Relaxed structures from a DFT study of the ligand transfer F* + AlCl(CH3)2 → Cl* + AlF(CH3)2, which hands Cl to a top Hf atom (originally bonded to 6 F) on HfF4(-111)

They can include metastable forms and reference structures, such as a clean host or a free molecule. Learned potentials proposed many of the starting structures, and made any amorphous part.

A slab (AlC2ClF156H6Hf39), relaxed in r2SCAN+rVV10 with the first 69 atoms held:
205
Lattice="12.5099 0 0 -5.5877 14.193 0 0 0 32.5" pbc="T T F"
F 2.806 2.562 6
F 9.289 7.303 6.003
F 3.25 12.025 6.001
F 7.399 2.317 6.46
F 1.357 7.042 6.458
F 7.832 11.774 6.458
F 9.179 4.508 6.99
F 3.135 9.234 7.002
F -2.896 13.965 7
Hf 2.873 1.562 7.592
Hf 9.352 6.297 7.591
Hf 3.318 11.026 7.593
F 4.962 1.694 7.654
F -1.068 6.424 7.657
F 5.406 11.157 7.656
F 10.967 2.08 7.878
F 4.935 6.812 7.878
F -1.099 11.543 7.879
F 0.926 1.595 8.066
F 7.404 6.326 8.066
F 1.37 11.058 8.068
Hf 6.797 2.468 8.224
Hf 0.766 7.2 8.225
Hf 7.242 11.93 8.226
F 5.95 4.295 8.403
F -0.084 9.026 8.404
F 6.392 13.757 8.407
F 2.838 3.26 8.813
F 9.318 7.992 8.816
F 3.283 12.723 8.813
F 7.476 0.687 8.967
F 1.449 5.42 8.967
F 7.925 10.15 8.967
F 8.323 3.148 9.326
F 2.291 7.88 9.329
F -3.742 12.61 9.329
F 3.163 0.768 9.55
Hf 11.789 1.54 9.489
F 9.638 5.498 9.549
Hf 5.758 6.271 9.489
Hf -0.275 11.001 9.49
F 3.607 10.232 9.551
F 9.937 0.584 9.859
F 3.909 5.311 9.859
F -2.126 10.045 9.86
F 5.786 2.323 10.029
F 0.604 3.093 10.028
F -0.245 7.053 10.029
F 7.082 7.824 10.027
F 6.231 11.78 10.029
F 1.05 12.554 10.03
F 10.603 3.17 10.136
F 4.571 7.9 10.135
F -1.461 12.632 10.136
F 0.861 0.434 10.394
F 7.336 5.162 10.395
F 1.303 9.893 10.395
Hf 2.266 4.192 10.596
Hf 8.743 8.924 10.597
Hf 2.71 13.655 10.597
F 3.833 2.986 11.087
Hf 9.09 4.203 11.057
F -2.197 7.72 11.088
Hf 3.058 8.934 11.057
F 4.281 12.452 11.087
Hf -2.975 13.665 11.057
F 6.87 0.623 11.476
F 0.838 5.354 11.476
F 7.316 10.086 11.477
F 11.546 1.485 11.614
F 5.508 6.214 11.616
F -0.528 10.938 11.621
F 4.399 0.5 11.7
F -1.63 5.229 11.69
F 4.841 9.963 11.698
F 7.497 3.024 11.784
F 1.46 7.759 11.786
F -4.571 12.486 11.789
Hf 5.531 2.193 12.039
Hf -0.5 6.921 12.039
Hf 5.978 11.65 12.047
F 9.23 0.4 12.236
F 3.197 5.131 12.244
F -2.84 9.859 12.247
F 1.703 3.045 12.293
F 8.181 7.777 12.291
F 2.151 12.5 12.296
F 2.078 0.616 12.649
F 9.873 3.013 12.581
F 3.838 7.74 12.582
F -2.2 12.465 12.582
F 8.552 5.342 12.652
F 2.523 10.066 12.662
F 5.463 4.085 12.86
F -0.578 8.81 12.879
F 5.911 13.545 12.857
Hf 10.634 1.264 13.445
F 3.923 2.246 13.422
F -2.107 6.955 13.407
F 4.366 11.71 13.425
Hf 4.603 5.998 13.456
Hf -1.437 10.722 13.461
F 0.117 1.553 13.84
F 6.298 1.58 13.814
F 0.275 6.318 13.817
F 6.591 6.293 13.836
F 0.557 10.999 13.845
F 6.726 10.995 13.821
Hf 2.055 2.114 14.173
Hf 8.535 6.851 14.163
Hf 2.5 11.563 14.181
F 8.713 1.537 14.305
F 2.69 6.276 14.324
F -3.36 10.998 14.331
F 1.412 4.048 14.505
F 7.875 8.773 14.52
F 1.84 13.493 14.513
F 10.744 2.78 14.93
F 4.713 7.531 14.939
F -1.322 12.252 14.926
F 2.684 0.237 14.989
F 9.179 4.976 15.003
F 3.165 9.696 15.013
F 10.748 0.131 15.162
F 4.73 4.861 15.182
F -1.355 9.597 15.206
Hf 7.214 1.142 15.634
Hf 1.182 5.872 15.638
F 3.469 2.51 15.734
F -2.566 7.274 15.693
Hf 7.658 10.618 15.665
F 3.91 11.975 15.738
F 5.324 0.181 15.767
F -0.697 4.898 15.764
F 5.789 9.642 15.882
F 1.035 2.104 16.007
F 7.523 6.8 15.994
F 1.471 11.531 16.005
F 6.493 12.236 16.026
F 6.02 2.728 16.102
F -0.026 7.451 16.109
F 8.688 0.015 16.432
F 2.667 4.744 16.442
F 8.619 2.574 16.532
Hf 10.114 3.95 16.511
Hf 4.077 8.668 16.549
F -3.439 9.436 16.515
Hf -1.958 13.427 16.51
F 2.57 7.317 16.555
F -3.426 12.036 16.551
Hf 4.383 3.824 17.118
Hf -1.667 8.537 17.134
Hf 4.833 13.305 17.094
F 12.157 0.212 17.337
F 11.396 2.604 17.437
F 6.126 4.91 17.371
F 5.348 7.277 17.418
F 0.074 9.654 17.37
F -0.675 12.068 17.426
F 2.104 0.241 17.458
F 8.578 4.917 17.485
F 2.564 9.714 17.476
F 6.872 0.877 17.634
F 0.852 5.61 17.635
F 7.32 10.509 17.701
Hf 7.297 6.519 18.034
F 4.369 0.184 18.135
Hf 0.792 1.807 18.061
F 2.615 2.711 18.081
F -1.645 4.93 18.119
F 9.198 7.332 18.054
Hf 1.218 11.272 18.061
F 2.997 12.211 18.074
F 4.793 9.522 18.266
F 9.978 0.269 18.536
F 5.559 12.007 18.487
F 5.186 2.585 18.626
F 3.938 4.978 18.559
F -0.793 7.335 18.647
F -2.105 9.692 18.578
F 7.06 8.392 18.911
F 0.418 3.585 19.213
F 0.825 13.042 19.237
Hf 5.891 0.829 19.473
Hf -0.129 5.561 19.473
Hf 6.329 10.287 19.493
F 0.753 0.94 19.721
F 7.202 5.759 19.747
F 1.211 10.411 19.731
F 7.675 11.344 20.252
F 7.385 1.539 20.363
F 1.371 6.249 20.375
F 4.711 10.948 20.6
F 4.653 0.639 20.878
F -1.375 5.352 20.868
H 2.771 8.463 21.22
Cl 6.23 8.835 21.578
C 2.838 9.042 22.144
H 1.92 9.63 22.218
Al 4.415 10.154 22.224
H 2.829 8.324 22.969
H 5.95 11.853 23.36
C 4.993 11.382 23.6
H 4.267 12.184 23.758
H 5.114 10.874 24.561

A slab (AlC2ClF156H6Hf39), relaxed in r2SCAN+rVV10 with the first 69 atoms held:
205
Lattice="12.5099 0 0 -5.5877 14.193 0 0 0 32.5" pbc="T T F"
F 2.806 2.562 6
F 9.289 7.303 6.003
F 3.25 12.025 6.001
F 7.399 2.317 6.46
F 1.357 7.042 6.458
F 7.832 11.774 6.458
F 9.179 4.508 6.99
F 3.135 9.234 7.002
F -2.896 13.965 7
Hf 2.873 1.562 7.592
Hf 9.352 6.297 7.591
Hf 3.318 11.026 7.593
F 4.962 1.694 7.654
F -1.068 6.424 7.657
F 5.406 11.157 7.656
F 10.967 2.08 7.878
F 4.935 6.812 7.878
F -1.099 11.543 7.879
F 0.926 1.595 8.066
F 7.404 6.326 8.066
F 1.37 11.058 8.068
Hf 6.797 2.468 8.224
Hf 0.766 7.2 8.225
Hf 7.242 11.93 8.226
F 5.95 4.295 8.403
F -0.084 9.026 8.404
F 6.392 13.757 8.407
F 2.838 3.26 8.813
F 9.318 7.992 8.816
F 3.283 12.723 8.813
F 7.476 0.687 8.967
F 1.449 5.42 8.967
F 7.925 10.15 8.967
F 8.323 3.148 9.326
F 2.291 7.88 9.329
F -3.742 12.61 9.329
F 3.163 0.768 9.55
Hf 11.789 1.54 9.489
F 9.638 5.498 9.549
Hf 5.758 6.271 9.489
Hf -0.275 11.001 9.49
F 3.607 10.232 9.551
F 9.937 0.584 9.859
F 3.909 5.311 9.859
F -2.126 10.045 9.86
F 5.786 2.323 10.029
F 0.604 3.093 10.028
F -0.245 7.053 10.029
F 7.082 7.824 10.027
F 6.231 11.78 10.029
F 1.05 12.554 10.03
F 10.603 3.17 10.136
F 4.571 7.9 10.135
F -1.461 12.632 10.136
F 0.861 0.434 10.394
F 7.336 5.162 10.395
F 1.303 9.893 10.395
Hf 2.266 4.192 10.596
Hf 8.743 8.924 10.597
Hf 2.71 13.655 10.597
F 3.833 2.986 11.087
Hf 9.09 4.203 11.057
F -2.197 7.72 11.088
Hf 3.058 8.934 11.057
F 4.281 12.452 11.087
Hf -2.975 13.665 11.057
F 6.87 0.623 11.476
F 0.838 5.354 11.476
F 7.316 10.086 11.477
F 11.545 1.486 11.613
F 5.509 6.216 11.616
F -0.528 10.938 11.62
F 4.399 0.5 11.7
F -1.631 5.229 11.691
F 4.84 9.963 11.699
F 7.497 3.023 11.785
F 1.46 7.759 11.786
F -4.568 12.485 11.788
Hf 5.531 2.193 12.04
Hf -0.5 6.922 12.04
Hf 5.978 11.65 12.047
F 9.23 0.4 12.237
F 3.197 5.131 12.243
F -2.839 9.86 12.247
F 1.704 3.045 12.293
F 8.182 7.779 12.293
F 2.152 12.503 12.298
F 2.078 0.615 12.65
F 9.873 3.014 12.581
F 3.837 7.74 12.581
F -2.198 12.466 12.582
F 8.552 5.343 12.652
F 2.522 10.067 12.661
F 5.464 4.085 12.858
F -0.577 8.81 12.878
F 5.913 13.545 12.853
Hf 10.634 1.265 13.445
F 3.923 2.245 13.423
F -2.106 6.956 13.409
F 4.367 11.71 13.426
Hf 4.603 5.998 13.455
Hf -1.436 10.722 13.461
F 0.117 1.555 13.839
F 6.298 1.579 13.814
F 0.274 6.318 13.816
F 6.592 6.294 13.836
F 0.557 11.003 13.843
F 6.729 10.998 13.82
Hf 2.055 2.113 14.174
Hf 8.535 6.85 14.165
Hf 2.501 11.562 14.181
F 8.713 1.537 14.304
F 2.691 6.276 14.323
F -3.358 10.998 14.332
F 1.413 4.048 14.507
F 7.874 8.773 14.524
F 1.838 13.493 14.518
F 10.743 2.779 14.931
F 4.713 7.531 14.937
F -1.322 12.252 14.928
F 2.682 0.237 14.991
F 9.178 4.976 15.002
F 3.162 9.695 15.01
F 10.751 0.127 15.155
F 4.73 4.859 15.179
F -1.349 9.598 15.204
Hf 7.214 1.141 15.633
Hf 1.182 5.872 15.638
F 3.468 2.511 15.735
F -2.566 7.272 15.697
Hf 7.658 10.616 15.664
F 3.908 11.975 15.739
F 5.319 0.185 15.769
F -0.699 4.899 15.765
F 5.783 9.646 15.873
F 1.034 2.105 16.008
F 7.522 6.8 15.996
F 1.47 11.528 16.006
F 6.494 12.234 16.027
F 6.021 2.727 16.102
F -0.025 7.452 16.109
F 8.697 0.022 16.431
F 2.67 4.747 16.443
F 8.616 2.576 16.532
Hf 10.113 3.95 16.512
Hf 4.077 8.669 16.546
F -3.431 9.442 16.511
Hf -1.958 13.426 16.511
F 2.57 7.318 16.553
F -3.429 12.036 16.553
Hf 4.384 3.823 17.118
Hf -1.665 8.538 17.135
Hf 4.836 13.305 17.093
F 12.158 0.214 17.331
F 11.395 2.604 17.437
F 6.126 4.909 17.368
F 5.349 7.278 17.415
F 0.075 9.653 17.373
F -0.673 12.067 17.427
F 2.104 0.242 17.46
F 8.579 4.92 17.484
F 2.566 9.717 17.473
F 6.871 0.867 17.632
F 0.85 5.607 17.634
F 7.314 10.486 17.697
Hf 7.294 6.519 18.037
F 4.368 0.177 18.143
Hf 0.791 1.807 18.061
F 2.613 2.712 18.082
F -1.646 4.927 18.122
F 9.188 7.339 18.057
Hf 1.22 11.272 18.063
F 2.994 12.216 18.073
F 4.794 9.52 18.262
F 9.984 0.264 18.54
F 5.559 12.003 18.481
F 5.188 2.581 18.622
F 3.94 4.974 18.562
F -0.798 7.331 18.646
F -2.104 9.69 18.582
F 7.046 8.381 18.938
F 0.417 3.583 19.215
F 0.822 13.038 19.243
Hf 5.893 0.827 19.473
Hf -0.128 5.56 19.473
Hf 6.325 10.286 19.496
F 0.748 0.937 19.72
F 7.202 5.746 19.743
F 1.224 10.409 19.732
F 7.67 11.364 20.226
F 7.397 1.533 20.351
F 1.375 6.251 20.366
F 4.69 10.937 20.582
F 4.665 0.657 20.889
F -1.369 5.357 20.873
H 2.815 8.417 21.253
Cl 6.257 8.888 21.616
C 2.859 9.022 22.161
H 1.925 9.587 22.212
Al 4.404 10.177 22.224
H 2.86 8.326 23.005
H 5.881 11.957 23.305
C 4.942 11.461 23.563
H 4.188 12.243 23.694
H 5.081 10.991 24.54

A slab (AlC2ClF156H6Hf39), relaxed in r2SCAN+rVV10 with the first 69 atoms held:
205
Lattice="12.5099 0 0 -5.5877 14.193 0 0 0 32.5" pbc="T T F"
F 2.806 2.562 6
F 9.289 7.303 6.003
F 3.25 12.025 6.001
F 7.399 2.317 6.46
F 1.357 7.042 6.458
F 7.832 11.774 6.458
F 9.179 4.508 6.99
F 3.135 9.234 7.002
F -2.896 13.965 7
Hf 2.873 1.562 7.592
Hf 9.352 6.297 7.591
Hf 3.318 11.026 7.593
F 4.962 1.694 7.654
F -1.068 6.424 7.657
F 5.406 11.157 7.656
F 10.967 2.08 7.878
F 4.935 6.812 7.878
F -1.099 11.543 7.879
F 0.926 1.595 8.066
F 7.404 6.326 8.066
F 1.37 11.058 8.068
Hf 6.797 2.468 8.224
Hf 0.766 7.2 8.225
Hf 7.242 11.93 8.226
F 5.95 4.295 8.403
F -0.084 9.026 8.404
F 6.392 13.757 8.407
F 2.838 3.26 8.813
F 9.318 7.992 8.816
F 3.283 12.723 8.813
F 7.476 0.687 8.967
F 1.449 5.42 8.967
F 7.925 10.15 8.967
F 8.323 3.148 9.326
F 2.291 7.88 9.329
F -3.742 12.61 9.329
F 3.163 0.768 9.55
Hf 11.789 1.54 9.489
F 9.638 5.498 9.549
Hf 5.758 6.271 9.489
Hf -0.275 11.001 9.49
F 3.607 10.232 9.551
F 9.937 0.584 9.859
F 3.909 5.311 9.859
F -2.126 10.045 9.86
F 5.786 2.323 10.029
F 0.604 3.093 10.028
F -0.245 7.053 10.029
F 7.082 7.824 10.027
F 6.231 11.78 10.029
F 1.05 12.554 10.03
F 10.603 3.17 10.136
F 4.571 7.9 10.135
F -1.461 12.632 10.136
F 0.861 0.434 10.394
F 7.336 5.162 10.395
F 1.303 9.893 10.395
Hf 2.266 4.192 10.596
Hf 8.743 8.924 10.597
Hf 2.71 13.655 10.597
F 3.833 2.986 11.087
Hf 9.09 4.203 11.057
F -2.197 7.72 11.088
Hf 3.058 8.934 11.057
F 4.281 12.452 11.087
Hf -2.975 13.665 11.057
F 6.87 0.623 11.476
F 0.838 5.354 11.476
F 7.316 10.086 11.477
F 11.534 1.477 11.615
F 5.517 6.222 11.613
F -0.523 10.947 11.617
F 4.395 0.5 11.701
F -1.634 5.233 11.697
F 4.846 9.964 11.697
F 7.499 3.02 11.789
F 1.466 7.756 11.784
F -4.573 12.49 11.784
Hf 5.534 2.187 12.047
Hf -0.5 6.925 12.037
Hf 5.977 11.655 12.041
F 9.226 0.4 12.243
F 3.201 5.132 12.232
F -2.835 9.863 12.245
F 1.707 3.043 12.3
F 8.185 7.778 12.296
F 2.149 12.513 12.299
F 9.869 3.008 12.583
F 8.556 5.347 12.65
F 3.844 7.747 12.581
F 2.52 10.08 12.648
F -2.199 12.468 12.577
F 2.077 0.602 12.664
F 5.471 4.084 12.844
F -0.568 8.816 12.858
F 5.905 13.544 12.869
F 3.924 2.249 13.428
Hf 4.606 5.995 13.442
F -2.105 6.973 13.425
F 4.371 11.702 13.422
Hf 10.629 1.262 13.457
Hf -1.43 10.731 13.455
F 6.283 1.541 13.828
F 0.109 1.554 13.83
F 0.277 6.313 13.804
F 6.599 6.292 13.837
F 0.56 11.023 13.838
F 6.752 11.048 13.819
Hf 2.055 2.096 14.182
Hf 8.536 6.843 14.173
Hf 2.501 11.578 14.172
F 8.704 1.534 14.323
F 2.69 6.269 14.299
F -3.342 11.005 14.327
F 1.418 4.03 14.531
F 7.888 8.775 14.517
F 1.854 13.504 14.533
F 10.735 2.782 14.932
F 4.714 7.508 14.93
F -1.322 12.276 14.922
F 2.731 0.237 15.012
F 9.166 4.971 14.993
F 3.15 9.701 14.988
F 10.721 0.12 15.188
F 4.752 4.856 15.152
F -1.305 9.592 15.178
Hf 1.186 5.874 15.624
Hf 7.661 10.602 15.642
Hf 7.225 1.159 15.668
F 3.452 2.523 15.741
F -0.697 4.899 15.731
F -2.571 7.247 15.734
F 3.906 11.979 15.728
F 5.779 9.63 15.769
F 5.368 0.174 15.899
F 1.018 2.039 15.995
F 7.511 6.822 16.014
F 1.482 11.533 16.001
F 6.047 2.761 16.053
F -0.026 7.444 16.09
F 6.447 12.177 16.111
F 2.709 4.803 16.424
F 8.631 2.594 16.532
Hf 10.12 3.975 16.514
F 2.568 7.332 16.521
Hf 4.08 8.681 16.507
F -3.361 9.485 16.45
Hf -1.952 13.398 16.548
F 3.075 14.191 16.5
F -3.475 12.064 16.55
Hf 4.388 3.842 17.088
Hf -1.643 8.554 17.115
Hf 4.82 13.265 17.126
F 12.146 0.183 17.347
F 0.109 9.619 17.345
F 11.409 2.624 17.411
F 6.14 4.915 17.368
F 5.363 7.316 17.43
F -0.712 11.966 17.377
F 2.148 0.28 17.494
F 8.595 4.976 17.469
F 2.566 9.684 17.464
F 0.863 5.594 17.617
F 7.323 10.335 17.64
F 6.941 1.038 17.733
Hf 1.231 11.241 18.046
Hf 0.758 1.814 18.064
F 2.478 2.817 18.055
F -1.611 5.012 18.065
Hf 7.274 6.532 18.061
F 9.092 7.444 18.085
F 4.83 9.627 18.132
F 3.074 12.138 18.081
F 4.392 0.016 18.256
F 4.947 2.407 18.415
F 9.99 0.23 18.577
F 3.978 4.952 18.575
F -0.805 7.349 18.624
F -2.075 9.714 18.555
F 5.637 12.034 18.639
H 9.311 2.478 19.076
F 0.825 13.018 19.067
F 6.896 8.298 19.219
F 0.34 3.591 19.261
Hf 5.871 0.819 19.501
Hf -0.111 5.583 19.464
Hf 6.339 10.273 19.477
F 0.706 0.947 19.728
F 7.279 5.661 19.732
F 1.193 10.393 19.719
H 9.489 4.087 19.84
C 9.498 3.012 20.013
F 6.587 2.628 20.204
F 1.427 6.275 20.29
H 10.49 2.723 20.366
F 7.822 10.991 20.378
F 4.539 0.679 20.813
F -1.323 5.531 20.908
F 5.106 10.024 20.877
Cl 7.758 0.286 21.108
Al 8.069 2.592 21.248
C 7.695 3.238 23.025
H 7.563 4.323 23.018
H 6.787 2.798 23.443
H 8.512 3.021 23.718

A slab (AlC2ClF156H6Hf39), relaxed in r2SCAN+rVV10 with the first 69 atoms held:
205
Lattice="12.5099 0 0 -5.5877 14.193 0 0 0 32.5" pbc="T T F"
F 2.806 2.562 6
F 9.289 7.303 6.003
F 3.25 12.025 6.001
F 7.399 2.317 6.46
F 1.357 7.042 6.458
F 7.832 11.774 6.458
F 9.179 4.508 6.99
F 3.135 9.234 7.002
F -2.896 13.965 7
Hf 2.873 1.562 7.592
Hf 9.352 6.297 7.591
Hf 3.318 11.026 7.593
F 4.962 1.694 7.654
F -1.068 6.424 7.657
F 5.406 11.157 7.656
F 10.967 2.08 7.878
F 4.935 6.812 7.878
F -1.099 11.543 7.879
F 0.926 1.595 8.066
F 7.404 6.326 8.066
F 1.37 11.058 8.068
Hf 6.797 2.468 8.224
Hf 0.766 7.2 8.225
Hf 7.242 11.93 8.226
F 5.95 4.295 8.403
F -0.084 9.026 8.404
F 6.392 13.757 8.407
F 2.838 3.26 8.813
F 9.318 7.992 8.816
F 3.283 12.723 8.813
F 7.476 0.687 8.967
F 1.449 5.42 8.967
F 7.925 10.15 8.967
F 8.323 3.148 9.326
F 2.291 7.88 9.329
F -3.742 12.61 9.329
F 3.163 0.768 9.55
Hf 11.789 1.54 9.489
F 9.638 5.498 9.549
Hf 5.758 6.271 9.489
Hf -0.275 11.001 9.49
F 3.607 10.232 9.551
F 9.937 0.584 9.859
F 3.909 5.311 9.859
F -2.126 10.045 9.86
F 5.786 2.323 10.029
F 0.604 3.093 10.028
F -0.245 7.053 10.029
F 7.082 7.824 10.027
F 6.231 11.78 10.029
F 1.05 12.554 10.03
F 10.603 3.17 10.136
F 4.571 7.9 10.135
F -1.461 12.632 10.136
F 0.861 0.434 10.394
F 7.336 5.162 10.395
F 1.303 9.893 10.395
Hf 2.266 4.192 10.596
Hf 8.743 8.924 10.597
Hf 2.71 13.655 10.597
F 3.833 2.986 11.087
Hf 9.09 4.203 11.057
F -2.197 7.72 11.088
Hf 3.058 8.934 11.057
F 4.281 12.452 11.087
Hf -2.975 13.665 11.057
F 6.87 0.623 11.476
F 0.838 5.354 11.476
F 7.316 10.086 11.477
F 11.545 1.485 11.615
F 5.509 6.216 11.617
F -0.526 10.94 11.62
F 4.399 0.5 11.7
F -1.631 5.229 11.691
F 4.841 9.963 11.698
F 7.498 3.023 11.784
F 1.462 7.758 11.786
F -4.57 12.487 11.789
Hf 5.531 2.193 12.039
Hf -0.5 6.921 12.039
Hf 5.977 11.65 12.046
F 9.23 0.4 12.237
F 3.197 5.132 12.243
F -2.839 9.86 12.246
F 1.704 3.046 12.295
F 8.182 7.778 12.293
F 2.151 12.5 12.295
F 2.078 0.616 12.65
F 9.873 3.013 12.581
F 3.839 7.741 12.582
F -2.199 12.466 12.582
F 8.552 5.343 12.652
F 2.523 10.066 12.662
F 5.464 4.086 12.857
F -0.576 8.81 12.876
F 5.911 13.545 12.858
Hf 10.634 1.265 13.446
F 3.924 2.246 13.423
F -2.106 6.957 13.408
F 4.367 11.709 13.424
Hf 4.603 5.998 13.455
Hf -1.435 10.722 13.46
F 0.117 1.553 13.841
F 6.298 1.58 13.815
F 0.274 6.315 13.816
F 6.592 6.294 13.839
F 0.558 11 13.846
F 6.728 10.995 13.817
Hf 2.056 2.112 14.175
Hf 8.536 6.849 14.166
Hf 2.501 11.563 14.18
F 8.713 1.536 14.307
F 2.69 6.276 14.323
F -3.358 11 14.328
F 1.412 4.045 14.51
F 7.874 8.773 14.522
F 1.841 13.494 14.511
F 10.743 2.78 14.929
F 4.711 7.529 14.942
F -1.322 12.25 14.928
F 2.687 0.236 14.991
F 9.177 4.975 15
F 3.158 9.694 15.014
F 10.747 0.13 15.163
F 4.73 4.858 15.177
F -1.35 9.594 15.2
Hf 7.214 1.141 15.635
Hf 1.182 5.871 15.638
F 3.47 2.511 15.737
F -2.566 7.271 15.697
Hf 7.659 10.615 15.658
F 3.912 11.973 15.737
F 5.325 0.18 15.77
F -0.701 4.901 15.764
F 5.779 9.647 15.87
F 1.037 2.099 16.009
F 7.524 6.805 15.999
F 1.474 11.534 16.007
F 6.495 12.233 16.024
F 6.022 2.73 16.103
F -0.023 7.451 16.106
F 8.686 0.012 16.434
F 2.673 4.748 16.443
F 8.619 2.573 16.534
Hf 10.112 3.95 16.512
Hf 4.077 8.67 16.548
F -3.429 9.443 16.509
Hf -1.958 13.423 16.512
F 2.571 7.317 16.556
F -3.431 12.034 16.553
Hf 4.386 3.826 17.119
Hf -1.66 8.539 17.132
Hf 4.833 13.305 17.091
F 12.158 0.209 17.334
F 11.396 2.603 17.433
F 6.124 4.92 17.367
F 5.353 7.29 17.422
F 0.081 9.656 17.359
F -0.673 12.066 17.428
F 2.104 0.238 17.46
F 8.579 4.925 17.479
F 2.566 9.713 17.48
F 6.873 0.881 17.636
F 0.849 5.602 17.633
F 7.305 10.476 17.685
Hf 7.298 6.529 18.043
F 4.37 0.181 18.136
Hf 0.791 1.805 18.063
F 2.61 2.712 18.083
F -1.648 4.923 18.124
F 9.193 7.345 18.057
Hf 1.221 11.272 18.063
F 3.008 12.204 18.076
F 4.794 9.53 18.27
F 9.981 0.266 18.535
F 5.582 12.011 18.484
F 5.185 2.585 18.627
F 3.94 4.975 18.564
F -0.79 7.331 18.642
F -2.09 9.696 18.575
F 7.05 8.38 18.962
F 0.409 3.578 19.217
F 0.831 13.044 19.232
Hf 5.89 0.828 19.474
Hf -0.13 5.557 19.473
Hf 6.326 10.297 19.485
F 0.751 0.93 19.72
F 7.211 5.734 19.739
F 1.199 10.41 19.731
F 7.382 1.531 20.373
F 1.385 6.215 20.368
Cl -4.452 11.42 20.533
F 4.747 11.004 20.627
H 2.873 8.411 20.828
F 4.648 0.632 20.874
F -1.37 5.375 20.876
F 5.965 9.054 21.103
C 3.026 8.752 21.855
H 2.114 9.279 22.145
Al 4.601 9.847 22.055
H 3.084 7.853 22.476
H 6.229 11.296 23.38
C 5.335 10.713 23.617
H 4.618 11.396 24.08
H 5.617 9.988 24.386
